## amorphous SiO2 after drying, with 1.4 free OH/nm² and exposed, strained Si centers, Hf atom (bonded to 4 I, and to O of the surface) of intact adsorbed HfI4, 0.69 nm⁻² coverage
PBEsol ΔSCF on r²SCAN+rVV10 geometries results
remark: its lab check passed, but had no case like this; one small patch, and a learned potential made the glass; the surface is metastable, as it has a lower form; its calibration, in a metal, may not carry over; at best metastable, as a reacted form is lower; less sure for a transition metal in a compound
Hf 4f7/2 core-electron binding energy (CEBE) from the adsorbate-free substrate's vacuum level on a scale anchored to one measured line: 22.40 eV

## hexagonal lanthana in No. 164, Mn_La defect, lowest-energy structure taken separately for each charge
HSE06 hybrid DFT results
remark: the supercell may bias an open shell's anisotropy; not checked against measurements
formation enthalpy change ΔHf of the defect (q = +2, EF = E_VBM) at -1.5% hydrostatic volumetric strain: 53 meV
formation enthalpy change ΔHf of the defect (q = +2, EF = E_VBM) at +1.5% hydrostatic volumetric strain: -74 meV
strain-induced shift in formation energy under -2% in-plane biaxial strain on (001), q = +2, EF = E_VBM: -306 meV
strain-induced shift in formation energy under +2% in-plane biaxial strain on (001), q = +2, EF = E_VBM: 327 meV
ΔE_form (-1% strain, uniaxial stress ∥ [100], q = +2, EF at VBM, most stable orientation): 38 meV
ΔE_form (+1% strain, uniaxial stress ∥ [100], q = +2, EF at VBM, most stable orientation): 51 meV

## 4H-SiC (P63mc) with Sb on 1.56% of the C sites (7.6×10²⁰ cm⁻³), periodic array of neutral dopants, site beside 4 Si (hexagonal), at the undoped r2SCAN lattice, site symmetry 3m, no spin-orbit coupling
HSE06 on r²SCAN geometries results
remark: this method missed its lab check; another form is close in energy, and other methods may prefer it
optical (conductivity) effective mass of electrons: 0.415 m_0
bare plasma energy: 1.58 eV

## aqueous Si(OH)F2-CH2SiH3 + F⁻ reaction (Si-C cleavage, SiC or SiCO cluster model), 3 additional explicit water molecules, 1 M etchant, associative mechanism
ωB97M-V/SMD//B3LYP-D4 results
remark: this method missed its lab check
gas-phase electronic component of the free-energy barrier at 25 °C: 9.6 kJ mol⁻¹
continuum solvation term of the activation Gibbs energy ΔG‡ at 25 °C: 59.7 kJ mol⁻¹
ZPE contribution to ΔG‡ at 25 °C: 4.9 kJ mol⁻¹
thermal enthalpy contribution to the Gibbs free energy of activation at 25 °C: -6.3 kJ mol⁻¹
entropic contribution (−TΔS‡) to the Gibbs free energy of activation at 25 °C: 70.0 kJ mol⁻¹

## adsorbed SiCl4 on bare Rh(111), coverage 1.01 per nm², reacted: split into SiCl3 (on Rh) and Cl (on Rh), 1 Si-Cl bond opened
rev-vdW-DF2 results
remark: the same calculation in r2SCAN+rVV10 missed its lab check; other products may be lower
reactive adsorption energy from the gas (negative if exothermic): -2.44 eV

## gaseous SnH2(py), name: dihydrido(pyridine)tin
PBE0-D3(BJ)//ωB97X-D3(BJ) results
remark: not checked against measurements
VIE: 7.29 eV
adiabatic ionisation energy: 6.76 eV
EA_vert: 0.32 eV
adiabatic electron affinity: 0.70 eV
anion VDE: 0.94 eV

## reaction [Ga(OH)2(H2O)4]⁺ (octahedral, singlet) → [Ga(OH)2(H2O)3]⁺ (trigonal bipyramidal, singlet) in water, H₂O(l) used to balance the equation
LC-ωPBE-D3(BJ)/SMD//B3LYP-D4 with no outer waters results
remark: not checked against measurements
standard free energy change ΔG° at 25 °C: -6.3 kJ mol⁻¹

## Mo(110), with half a layer of O in threefold hollows (2×1), O atom (bonded to H and C, and to 2 Mo of the surface) of intact adsorbed iPrOH, coverage 0.89 per nm²
RPBE ΔSCF on r²SCAN+rVV10 geometries results
O 1s BE (vs. EF, one-point calibration to experiment): 533.58 eV